Formula & Symmetry & Functional & Result \\
\hline
Sc2AgGa & Fm-3m & r²SCAN & electrons per atom (filled shells, Ga 4p) 3.0; band centre from the Fermi level (filled shells, Ga 4p) -2.17 eV \\
CaZnGa & P6_3/mmc, no. 194 & r²SCAN & electrons per atom (filled shells, Zn 3d) 10; band centre from the Fermi level (filled shells, Zn 3d) -7.43 eV; electrons per atom (filled shells, Ga 4s) 1.6; band centre from the Fermi level (filled shells, Ga 4s) -6.25 eV; electrons per atom (filled shells, Ga 4p) 3.4; band centre from the Fermi level (filled shells, Ga 4p) -1.93 eV \\
TlAmS2 & R-3m, no. 166 & r²SCAN+rVV10 & electrons per atom (filled shells, S 3p) 4.5; band centre from the Fermi level (filled shells, S 3p) -2.71 eV \\
Zr6NbAu5 & Cmmm, no. 65 & r²SCAN & electrons per atom (filled shells, Zr 4d) 3.1; band centre from the Fermi level (filled shells, Zr 4d) -2.14 eV; electrons per atom (filled shells, Nb 4d) 4.6; band centre from the Fermi level (filled shells, Nb 4d) -1.24 eV; electrons per atom (filled shells, Au 5d) 9.5; band centre from the Fermi level (filled shells, Au 5d) -5.33 eV \\
La2AuGa3 & Pmm2, no. 25 & r²SCAN & electrons per atom (filled shells, Ga 4s) 1.1; band centre from the Fermi level (filled shells, Ga 4s) -6.47 eV; electrons per atom (filled shells, Ga 4p) 2.3; band centre from the Fermi level (filled shells, Ga 4p) -2.14 eV \\
BaPt2Ga2 & P4/nmm, no. 129 & r²SCAN & electrons per atom (filled shells, Ga 4p) 2.2; band centre from the Fermi level (filled shells, Ga 4p) -3.34 eV \\
ordered Hf3In0.75Al0.25 & P4/mmm, no. 123 & r²SCAN & electrons per atom (filled shells, Al 3p) 2.4; band centre from the Fermi level (filled shells, Al 3p) -2.64 eV \\
Sc4FePt3 & P4/mmm, no. 123 & r²SCAN & electrons per atom (filled shells, Sc 3d) 1.9; band centre from the Fermi level (filled shells, Sc 3d) -2.57 eV; electrons per atom (filled shells, Fe 3d) 6.8; band centre from the Fermi level (filled shells, Fe 3d) -1.85 eV; electrons per atom (filled shells, Pt 5d) 9.0; band centre from the Fermi level (filled shells, Pt 5d) -3.87 eV \\
La2Ni3PtSb4 & P-4m2, no. 115 & r²SCAN & electrons per atom (filled shells, Pt 5d) 9.1; band centre from the Fermi level (filled shells, Pt 5d) -3.70 eV; electrons per atom (filled shells, Sb 5s) 1.6; band centre from the Fermi level (filled shells, Sb 5s) -10.10 eV; electrons per atom (filled shells, Sb 5p) 3.5; band centre from the Fermi level (filled shells, Sb 5p) -3.85 eV \\
TaNb2In & P4/mmm & r²SCAN & electrons per atom (filled shells, In 5p) 2.4; band centre from the Fermi level (filled shells, In 5p) -2.70 eV \\
FeCoAlB2 & Amm2, no. 38 & r²SCAN & electrons per atom (filled shells, Fe 3d) 6.9; band centre from the Fermi level (filled shells, Fe 3d) -2.70 eV; electrons per atom (filled shells, Co 3d) 7.9; band centre from the Fermi level (filled shells, Co 3d) -2.73 eV; electrons per atom (filled shells, Al 3p) 2.2; band centre from the Fermi level (filled shells, Al 3p) -5.04 eV \\
TaVPt14 & P4/mmm, no. 123 & r²SCAN & electrons per atom (filled shells, Ta 5d) 3.7; band centre from the Fermi level (filled shells, Ta 5d) -4.08 eV; electrons per atom (filled shells, V 3d) 3.7; band centre from the Fermi level (filled shells, V 3d) -2.34 eV; electrons per atom (filled shells, Pt 5d) 8.9; band centre from the Fermi level (filled shells, Pt 5d) -3.56 eV \\
Tl2CdMnF6 & Fm-3m, no. 225 & r²SCAN+U & electrons per atom (filled shells, Mn 3d) 5.1; band centre from the valence band top (filled shells, Mn 3d) -1.94 eV; electrons per atom (filled shells, F 2p) 5.7; band centre from the valence band top (filled shells, F 2p) -4.30 eV \\
Sr2AgAu6Ge & C2/m, no. 12 & r²SCAN & electrons per atom (filled shells, Ge 4p) 3.3; band centre from the Fermi level (filled shells, Ge 4p) -3.55 eV \\
PdIn2 & Fm-3m & r²SCAN & electrons per atom (filled shells, Pd 4d) 9.3; band centre from the Fermi level (filled shells, Pd 4d) -3.42 eV; electrons per atom (filled shells, In 5s) 1.1; band centre from the Fermi level (filled shells, In 5s) -5.72 eV; electrons per atom (filled shells, In 5p) 1.9; band centre from the Fermi level (filled shells, In 5p) -3.19 eV \\
Zn5Ga4Al2 & C2/m & r²SCAN & electrons per atom (filled shells, Zn 3d) 10; band centre from the Fermi level (filled shells, Zn 3d) -7.93 eV; electrons per atom (filled shells, Ga 4s) 1.3; band centre from the Fermi level (filled shells, Ga 4s) -5.94 eV; electrons per atom (filled shells, Ga 4p) 2.3; band centre from the Fermi level (filled shells, Ga 4p) -3.84 eV \\
(I2)(AsF6) & C2/m, no. 12 & r²SCAN+rVV10 & electrons per atom (filled shells, F 2p) 5.6; band centre from the valence band top (filled shells, F 2p) -4.25 eV \\
K3NaP2O7 & C222_1, no. 20 & r²SCAN & electrons per atom (filled shells, K 3p) 6.0; band centre from the valence band top (filled shells, K 3p) -11.43 eV; electrons per atom (filled shells, P 3p) 1.1; band centre from the valence band top (filled shells, P 3p) -4.58 eV; electrons per atom (filled shells, O 2p) 5.1; band centre from the valence band top (filled shells, O 2p) -2.23 eV \\
Zr2Mn3Al & P63/mmc & r²SCAN & electrons per atom (filled shells, Zr 4d) 3.2; band centre from the Fermi level (filled shells, Zr 4d) -1.58 eV; electrons per atom (filled shells, Mn 3d) 5.6; band centre from the Fermi level (filled shells, Mn 3d) -2.82 eV; electrons per atom (filled shells, Al 3p) 2.7; band centre from the Fermi level (filled shells, Al 3p) -2.64 eV \\
CrMn6Ge6 & P6/mmm, no. 191 & r²SCAN & electrons per atom (filled shells, Ge 4p) 3.0; band centre from the Fermi level (filled shells, Ge 4p) -3.85 eV \\
MnCoAlSi & Pmmm & r²SCAN & electrons per atom (filled shells, Si 3p) 2.9; band centre from the Fermi level (filled shells, Si 3p) -5.12 eV \\
Ag3SF & R3, no. 146 & r²SCAN & electrons per atom (filled shells, Ag 4d) 9.8; band centre from the valence band top (filled shells, Ag 4d) -3.15 eV; electrons per atom (filled shells, S 3p) 4.9; band centre from the valence band top (filled shells, S 3p) -3.44 eV; electrons per atom (filled shells, F 2p) 5.7; band centre from the valence band top (filled shells, F 2p) -3.68 eV \\
HfIrSn & P-62m, no. 189 & r²SCAN & electrons per atom (filled shells, Sn 5p) 2.9; band centre from the Fermi level (filled shells, Sn 5p) -4.01 eV \\
BaMgSn3 & I4mm & r²SCAN & electrons per atom (filled shells, Ba 5p) 6.0; band centre from the Fermi level (filled shells, Ba 5p) -14.50 eV; electrons per atom (filled shells, Sn 5s) 1.6; band centre from the Fermi level (filled shells, Sn 5s) -7.23 eV; electrons per atom (filled shells, Sn 5p) 3.1; band centre from the Fermi level (filled shells, Sn 5p) -2.59 eV \\
Ba6Ca2RuIr3O18 & Cm & r²SCAN & electrons per atom (filled shells, Ba 5p) 5.9; band centre from the Fermi level (filled shells, Ba 5p) -12.27 eV; electrons per atom (filled shells, Ru 4d) 5.5; band centre from the Fermi level (filled shells, Ru 4d) -4.99 eV; electrons per atom (filled shells, Ir 5d) 6.3; band centre from the Fermi level (filled shells, Ir 5d) -4.80 eV \\
Ba2Sb2Se5 & P21 & r²SCAN+rVV10 & electrons per atom (filled shells, Ba 5p) 6.0; band centre from the valence band top (filled shells, Ba 5p) -13.01 eV; electrons per atom (filled shells, Sb 5s) 1.8; band centre from the valence band top (filled shells, Sb 5s) -8.84 eV; electrons per atom (filled shells, Sb 5p) 2.7; electrons per atom (filled shells, Se 4p) 4.8 \\
MnF3·3H2O & P2_1/c, no. 14 & r²SCAN+U+rVV10 & electrons per atom (filled shells, Mn 3d) 4.8; band centre from the valence band top (filled shells, Mn 3d) -3.77 eV; electrons per atom (filled shells, O 2p) 5.1; band centre from the valence band top (filled shells, O 2p) -4.44 eV; electrons per atom (filled shells, H 1s) 0.3; band centre from the valence band top (filled shells, H 1s) -7.54 eV \\
Pd6In2Te & P-62m & r²SCAN & electrons per atom (filled shells, Pd 4d) 9.4; band centre from the Fermi level (filled shells, Pd 4d) -2.79 eV; electrons per atom (filled shells, In 5s) 1.1; band centre from the Fermi level (filled shells, In 5s) -6.08 eV; electrons per atom (filled shells, In 5p) 2.0; band centre from the Fermi level (filled shells, In 5p) -3.33 eV \\
C21H12Cl2N2O3 & P-1 & r²SCAN+rVV10 & electrons per atom (filled shells, C 2p) 2.7; band centre from the valence band top (filled shells, C 2p) -4.96 eV; electrons per atom (filled shells, H 1s) 0.7; band centre from the valence band top (filled shells, H 1s) -6.09 eV; electrons per atom (filled shells, O 2p) 4.6; band centre from the valence band top (filled shells, O 2p) -4.16 eV \\
LaPtIn3 & I4mm, no. 107 & r²SCAN & electrons per atom (filled shells, La 5d) 2.0; band centre from the Fermi level (filled shells, La 5d) -2.15 eV; electrons per atom (filled shells, La 4f) 0.2; band centre from the Fermi level (filled shells, La 4f) -1.45 eV; electrons per atom (filled shells, Pt 5d) 9.0; band centre from the Fermi level (filled shells, Pt 5d) -3.20 eV \\
C12H14N4O5 & P-1, no. 2 & r²SCAN+rVV10 & electrons per atom (filled shells, C 2p) 2.5; band centre from the valence band top (filled shells, C 2p) -5.65 eV; electrons per atom (filled shells, H 1s) 0.5; band centre from the valence band top (filled shells, H 1s) -7.18 eV; electrons per atom (filled shells, O 2p) 4.8; band centre from the valence band top (filled shells, O 2p) -4.64 eV \\
Na3Tl(NO3)4 & R32, no. 155 & r²SCAN & electrons per atom (filled shells, O 2p) 4.5; band centre from the valence band top (filled shells, O 2p) -3.29 eV \\